According to r2SCAN meta-GGA, a sheet of GeSSe (+2.4% uniaxial strain in its plane, at right angles to a shortest lattice vector, other dimensions held) (remark: doubtful) has an E_vac − E_CBM of 5.69 eV.